First-principles data

[r²SCAN+rVV10] tin telluride (Sn₅Te₇) (space group P3̄m1), substitutional Sb on the Sn site (site 2 of 3), 1 in every 15 substituted: lattice constant a = 4.273 Å, lattice constant c = 24.15 Å, mean distance from the doped site to its 6 nearest neighbours = 3.094 Å, change in volume per atom = 0.252 %
[r²SCAN+rVV10] PbSnTe2 (space group P21/m): lattice constant a = 6.422 Å, lattice constant b = 4.539 Å, lattice constant c = 9.088 Å, density = 7.286 g/cm³, mean distance to the nearest neighbour = 3.181 Å, mean distance from Te to its 5 nearest neighbours = 3.204 Å